Simulation summary

When the C_O-Ge_Si associate in low quartz (SiO2) (charge 0, spin 1, about C1 symmetry, nucleus: Ge with 3 O at 1.73 to 1.74 Å and 1 C at 1.85 Å, part of the defect, 1.85 Å from the atom with the most spin) is calculated with r2SCAN on HSE06 geometries (remark: the isotropic part lacks core polarization), the ⁷³Ge Fermi contact hyperfine interaction is 16.5 MHz and the anisotropic ⁷³Ge hyperfine coupling constant b (A∥ = a + 2b) is 1.03 MHz.
When the P_Ge-V_Si associate in zinc-blende SiGe (an ordered alloy, charge -2, spin 1/2, about Cs symmetry, nucleus: Ge with 3 Si at 2.42 to 2.47 Å, with the most spin, mean of 2 alike) is calculated with HSE06 (remark: the isotropic part lacks core polarization), the ⁷³Ge Fermi contact hyperfine interaction is -215 MHz and the anisotropic ⁷³Ge hyperfine coupling constant b (A∥ = a + 2b) is -8.22 MHz.
We ran PBEsol on HSE06 geometries on B on Ge's site in α-quartz GeO2 in P3121 (charge +1, spin 1, about C1 symmetry, nucleus: Ge with 4 O at 1.72 to 1.83 Å, 4.13 Å from the atom with the most spin) (remark: a lower, rearranged state exists; the isotropic part lacks core polarization) and found that its ⁷³Ge Fermi contact hyperfine interaction is 5.70 MHz and its anisotropic ⁷³Ge hyperfine coupling constant b (A∥ = a + 2b) is -0.07 MHz.
We ran PBEsol on HSE06 geometries on Ge_i in Ge (at the measured lattice, charge +1, spin 1/2, about Cs symmetry, nucleus: Ge with 4 Ge at 2.43 to 2.50 Å, 3.63 Å from the atom with the most spin) (remark: this charge is never the stable one; the isotropic part lacks core polarization) and found that its ⁷³Ge Fermi contact hyperfine interaction is -22.3 MHz and its anisotropic ⁷³Ge hyperfine coupling constant b (A∥ = a + 2b) is -2.82 MHz.
When Ge_Hf in monoclinic ZrHfO4 in No. 7 (polar orthorhombic phase, Hf and Zr in alternate (001) planes, charge -1, spin 1/2, about C1 symmetry, nucleus: Ge with 3 O at 1.85 to 1.93 Å, part of the defect and with the most spin) is calculated with DD-PBE0 on HSE06 geometries (remark: this charge is never the stable one; the isotropic part lacks core polarization), the ⁷³Ge Fermi contact hyperfine interaction is -1111 MHz and the anisotropic ⁷³Ge hyperfine coupling constant b (A∥ = a + 2b) is -13.1 MHz.
We ran r2SCAN on HSE06 geometries on the Ge_In-N_O associate in c-In2O3 (charge +1, spin 1/2, on the In site with 6 O at a mean 2.18 Å, about C1 symmetry, nucleus: Ge with 5 O at 1.93 to 1.99 Å and 1 N at 1.96 Å, part of the defect, 1.96 Å from the atom with the most spin) (remark: this charge is never the stable one; the isotropic part lacks core polarization) and found that its ⁷³Ge Fermi contact hyperfine interaction is 17.4 MHz and its anisotropic ⁷³Ge hyperfine coupling constant b (A∥ = a + 2b) is 0.41 MHz.
When the Ge_Si-C_i associate in Si (charge +1, spin 1/2, about Cs symmetry, nucleus: Ge with 4 Si at 2.41 to 2.50 Å, part of the defect, 3.81 Å from the atom with the most spin) is calculated with r2SCAN on HSE06 geometries (remark: sensitive to the k-mesh; the isotropic part lacks core polarization), the ⁷³Ge Fermi contact hyperfine interaction is 1.02 MHz and the anisotropic ⁷³Ge hyperfine coupling constant b (A∥ = a + 2b) is -0.05 MHz.
When the Ge_Al-H_i associate in α-Al2O3 (charge +1, spin 1/2, about C1 symmetry, nucleus: Ge with 5 O at 1.82 to 2.14 Å, part of the defect and with the most spin) is calculated with PBEsol on HSE06 geometries (remark: this charge is never the stable one; the isotropic part lacks core polarization), the ⁷³Ge Fermi contact hyperfine interaction is -1300 MHz and the anisotropic ⁷³Ge hyperfine coupling constant b (A∥ = a + 2b) is -5.83 MHz.